DFT results

## rhombohedral Ca$_2$EuSbO$_6$ in R3, #146
DFT (PBEsol) results
f-electron excitation energy to the unoccupied bands in the Hubbard-I approximation: 7.7 eV

## PbFCl-type EuOCl
DFT (PBEsol) results
f-electron excitation energy to the unoccupied bands in the Hubbard-I approximation: 8.5 eV

## tetragonal CeNi$_2$Ge$_2$ in I4/mmm, #139
DFT (PBEsol) results
f-electron excitation energy to the unoccupied bands in the Hubbard-I approximation: 1.4 eV

## B-type Sm$_2$O$_3$
DFT (PBEsol) results
f-electron excitation energy to the unoccupied bands in the Hubbard-I approximation: 6.5 eV

## Sm2CoGa3 in Pmm2
DFT (PBEsol) results
f-electron excitation energy to the unoccupied bands in the Hubbard-I approximation: 5.1 eV

## trigonal Eu$_2$PBr$_2$ in P-3m1, #164
DFT (PBEsol) results
f-electron excitation energy to the unoccupied bands in the Hubbard-I approximation: 1.5 eV

## monoclinic EuTiTaO$_6$ in Cm, #8
DFT (PBEsol) results
f-electron excitation energy to the unoccupied bands in the Hubbard-I approximation: 8.4 eV

## rhombohedral Ho$_2$S$_3$ in R-3c, #167
DFT (PBEsol) results
f-electron excitation energy to the unoccupied bands in the Hubbard-I approximation: 6.2 eV

## rhombohedral EuOF
DFT (PBEsol) results
f-electron excitation energy to the unoccupied bands in the Hubbard-I approximation: 8.4 eV